We ran r2SCAN+rVV10 on Cu(BF4)2 (C2/m) and found that its volume per atom is 11.4 Å^3/atom.

When SrTa2S6 (C2/m) is calculated with r2SCAN+rVV10, the mean Bader charge on strontium atoms is 1.59 e, the mean Bader charge on tantalum atoms is 2.21 e and the mean Bader charge on sulfur atoms is -1.00 e.

When the Mössbauer hyperfine parameters of 193Ir in Ti8IrAl2 (Immm) is calculated with DFT-r2SCAN, the Ir Mössbauer isomer shift with respect to iridium metal is 2.66 mm/s.

When Cs2MnInCl6 (R-3m) is calculated with DFT-HSE06, the calculated direct band gap is 1.71 eV.